| Crystal | Symmetry | Functional | Incompressibility [GPa] |
|---|---|---|---|
| ZrTiS3 | R-3 | DFT-LDA | 90 |